| compound | symmetry | method | result |
|---|---|---|---|
| NaLi2BeF6 | C2/c | r2SCAN shifted to the HSE06 gap | refractive index at 589 nm (at 27° from c) 1.30; refractive index at 589 nm (along b) 1.30; refractive index at 589 nm (at 55° from a) 1.56 |
| SnH2F2 | P2_1 | r2SCAN+rVV10 | nearest neighbours (H–H) 0.75 Å; nearest neighbours (Sn–F) 2.06 Å |